Calculated properties

Neutral He_{i} in strontium copper phosphide SrCuP (P-6m2) (24-atom cell) was studied in GGA-PBEsol, where its DOS within ~0.4 eV of EF equals 0.231 states/eV per atom.